Compound & Method & Remark & Result \\
\hline
NiSi (111)/LaCuO$_{2}$ (01$\bar{1}$2) & r2SCAN+rVV10 & - & shortest distance across 1.66 Å; interface dipole 2.24 eV \\
interface of GaAs$_{0.375}$Sb$_{0.625}$ with In$_{0.5}$Ga$_{0.5}$As on a (001) GaAs$_{0.375}$Sb$_{0.625}$ substrate & HSE06 with spin–orbit coupling & - & electron barrier from the first layer into the second -0.471 eV; hole barrier from the first layer into the second 0.406 eV; calculated first layer's gap 0.616 eV; calculated second layer's gap 0.551 eV \\
InGaP$_{2}$ (100) [zincblende (110)] covered by AuZn (110), coincidence cell 2 & r2SCAN+rVV10 with HSE06 band edges & this method failed a lab check: a barrier's change between two metals on one substrate & electron barrier 0.977 eV; hole barrier 0.803 eV \\
RbNdSe$_{2}$ (10$\bar{1}$4) deposited on BaAgSb (10$\bar{1}$2), coincidence cell 3 & r2SCAN+rVV10 with HSE06 band edges & 4f levels left out & valence offset (film less substrate) -2.49 eV; conduction offset (film less substrate) -0.340 eV \\
Mg/InAlAs$_{2}$ (001) metal-semiconductor junction & DFT-r2SCAN & - & interface energy -0.203 J/m² \\
K$_{2}$Se$_{3}$ (110) deposited on AgScSe$_{2}$ (0001), coincidence cell 2 & r2SCAN+rVV10 with HSE06 band edges & - & valence offset (film less substrate) -1.29 eV; conduction offset (film less substrate) -1.16 eV \\
Ba$_{2}$OTe (001)/SiC (100) [F$\bar{4}$3m] & r2SCAN+rVV10 & - & shortest distance across 2.55 Å; interface dipole -2.48 eV \\
KDyS$_{2}$ (10$\bar{1}$1) deposited on hexagonal MoTe$_{2}$ (0001), coincidence cell 2 & r2SCAN+rVV10 with HSE06 band edges & 4f levels left out & valence offset (film less substrate) -0.747 eV; conduction offset (film less substrate) 1.21 eV \\